Simulation summary

With hybrid DFT (HSE06), we obtain for La2TaSbO8 (#2) an average volume per atom of 13.5 Å3/atom.